1. MgSO4 (I-4): HSE06 calculated band gap 7.38 eV
2. Cd3SnSe4 (I-42m), -1% uniaxial strain along [100]: HSE06 calculated band gap 1.59 eV
3. orthorhombic ordered In<sub>0.75</sub>Al<sub>0.25</sub>P<sub>0.75</sub>Sb<sub>0.25</sub> (Pmm2, No. 25), (100) biaxial strain, ε = +2%: r2SCAN50 calculated band gap 3.15 eV
4. trigonal BeMgSe<sub>6</sub>Zn<sub>4</sub> (P3m1, No. 156): HSE06 calculated band gap 2.75 eV